Computed values

Within r²SCAN with semicore states, a Zn atom (bonded to 4 O at 1.91 to 2.13 Å) in amorphous In-Zn oxide (In:Zn = 1:3) (defect-free, quenched sample 3) (remark: such values missed their lab check; a learned potential made the glass) is found to have a C_Q(⁶⁷Zn) of 20.2 MHz. Within HSE06 on r²SCAN geometries, a Zn atom (with a share of the trapped electrons; neighbours O at 1.98, 2.05 and 2.23 Å; nearest metal In at 2.66 Å; 1.99 Å from the defect) at an O vacancy holding one H (charge -1; as H on metal; the missing O was bonded to 2 In, 1 Ga and 1 Zn; nearest metals In at 1.9 Å, Ga at 1.9 Å, Zn at 2.0 Å, In at 2.7 Å and Ga at 3.6 Å) in a-InGaZnO4 model prepared by cooling at 270 K/ps (remark: such values missed their lab check; a learned potential made the glass; it may ionize in a larger cell; metals trap two of the electrons, and in HSE06 such forms are almost never as stable as charge +1) is found to have a C_Q(⁶⁷Zn) of 16.5 MHz and an asymmetry η_Q of the quadrupole coupling tensor of 0.65.